Task: estimate the r2SCAN+D3(BJ)-ATM result for Au replacing Zn in hexagonal Nb4ZnC2P (P-6m2) (1-in-4 replacement).
Answer: density of states within about 0.4 eV of the Fermi level 0.311 states/eV per atom

Q: What does r2SCAN give for a neutral As antisite on the Se site (site 1 of 2) in monoclinic Y4SbAsSe2 (P2/m) (supercell of 32 atoms)?
A: The density of states within about 0.4 eV of the Fermi level is 0.312 states/eV per atom.

Q: What does PBEsol give for Ge replacing C in tetragonal Si2C (I41/amd) (1-in-10 replacement)?
A: The density of states within about 0.4 eV of the Fermi level is 0.176 states/eV per atom.

Q: What does WC give for Au replacing Pd (next to 4 Nb and 8 Pd) in tetragonal intermetallic ScNbPd6 (P4/mmm) (1-in-24 replacement)?
A: The density of states within about 0.4 eV of the Fermi level is 0.584 states/eV per atom.

Q: What does PBEsol give for In replacing Ti in hexagonal titanium gallium nitride (Ti2GaN) (P63/mmc) (dopant: In, 2.78%)?
A: The density of states within about 0.4 eV of the Fermi level is 0.427 states/eV per atom.

Q: What does OFR2 give for Zr4Ag (I4/mmm)?
A: The density of states within about 0.4 eV of the Fermi level is 1.019 states/eV per atom.

Q: What does BLYP give for tetragonal intermetallic Hf2PdNi3Al2 (P-4m2)?
A: The density of states within about 0.4 eV of the Fermi level is 0.638 states/eV per atom.

Q: What does LDA give for L12 TaIr3 (Pm-3m)?
A: The density of states within about 0.4 eV of the Fermi level is 0.427 states/eV per atom.

Q: What does SOGGA give for triclinic platinum palladium arsenide (PtPd8As2) (P-1)?
A: The density of states within about 0.4 eV of the Fermi level is 0.713 states/eV per atom.

Task: estimate the HSE06 result for a neutral missing Pd atom (site 4 of 4) in tetragonal chromium palladium antimonide (Cr2Pd9Sb) (P4/mmm) (supercell of 24 atoms).
Answer: density of states within about 0.4 eV of the Fermi level 0.485 states/eV per atom, spin polarisation near the Fermi level 20.16 %, net spin moment of the cell 14.46 μB and largest spin moment on one atom 3.675 μB

Task: estimate the r2SCAN+D3(BJ) result for Hf replacing Ti in 1T-TiSe2 (dopant: Hf, 11.1%).
Answer: density of states within about 0.4 eV of the Fermi level 0.278 states/eV per atom

Q: What does PBEsol+SOC give for the neutral H interstitial in tetragonal uranium iridium carbide (U2IrC2) (I4/mmm) (supercell of 25 atoms) (remark: doubtful)?
A: The density of states within about 0.4 eV of the Fermi level is 1.643 states/eV per atom, the net spin moment of the cell is 5.646 μB, the largest spin moment on one atom is 0.698 μB and the largest orbital moment on one atom, in size is 0.615 μB.